Simulation summary

At the HSE06@PBE level, ordered Hf0.5Zr0.5O2 (P-4m2) (+2% isotropic strain within the (001) plane) shows a theoretical E_g (direct) of 5.984 eV.